First-principles data

[r²SCAN+U] Cu3Cs2SbF11 [Pm]: density = 4.61 g/cm3